SiH3Cl* dissociation to SiH3* + Cl* at the (110) surface of tungsten | r²SCAN+rVV10//rev-vdW-DF2 (remark: not checked against measurements) | ΔE_rxn (species adsorbed separately): -0.86 eV
reaction Ti(N(CH3)2)2Cl2* → Ti(CH3NCH2)(N(CH3)2)Cl2* + H* on Si-terminated C54-TiSi2(111) | optB88-vdW//rev-vdW-DF2 (remark: this method puts whole depositions too far uphill) | ΔE_rxn (species adsorbed separately): 0.59 eV
reaction CN* → C* + N* on Ni-terminated δ-Ni2Si(100) (axes b < a < c) | r²SCAN+rVV10//rev-vdW-DF2 (remark: not checked against measurements) | ΔE_rxn (species adsorbed separately): 1.34 eV
non-crystalline InGaZnO4, reaction Zn-O + H2O → Zn-OH + H-O of one molecule with one Zn-O bond, single representative site, r(Zn–O) = 1.89 Å, 4 O on the attacked Zn, 2 Ga + 1 Zn on the leaving O, angles to the bond 114°/128° | r²SCAN+rVV10 (remark: this method missed its lab check on reaction energies; a learned potential made the glass; other bonds change too; the search is unsure in glasses with a metal; the attacked bond doesn't fully break) | Δ_rE relative to the infinitely separated molecule and glass, negative if exoergic: -0.04 eV